DFT results

- InGa2Al2N5 [I4mm]: HSE06 cell length a 3.016 angstrom, length of lattice vector c 21.27 angstrom, mass density 6.491 g cm⁻³, average nearest-neighbor distance 2.023 angstrom, minimum interatomic distance 1.975 angstrom
- CaCu2GaGe [Imm2]: HSE03 density of states within about 0.2 eV of the Fermi energy 0.329 states/eV per atom
- KAs$_2$ [C2/m], K-site Cs, 1 of 12 replaced: r2SCAN cell length a 13.22 angstrom, b-axis lattice constant 3.654 angstrom, length of lattice vector c 9.028 angstrom, average distance from the impurity site to the 10 nearest atoms 3.632 angstrom, volume change per atom 1.735 %
- Mg$_3$TaIr$_4$ [P4/mmm]: OFR2 density of states within about 0.4 eV of the Fermi energy 0.252 states/eV per atom
- RhCo [P-3m1]: r2SCAN cell length a 2.623 angstrom, length of lattice vector c 12.61 angstrom, mass density 10.73 g cm⁻³, average nearest-neighbor distance 2.538 angstrom, minimum interatomic distance 2.481 angstrom
- SrAuZnGa2 [I-4m2], neutral Au vacancy, 25-atom cell, from the pure elements: MACE-MPA-0 (machine-learned potential) energy of formation 1.36 eV
- La$_2$Rh$_2$Bi [P4/mbm]: PET-OMAD-S (machine-learned potential) (remark: without LO-TO splitting) highest-frequency Γ mode without LO–TO splitting 140 cm⁻¹
- MgHf$_2$Ir$_3$ [P4/mmm], (101) surface, film thickness 12.0 Å: PBEsol density of states within about 0.2 eV of the Fermi energy 0.485 states/eV per atom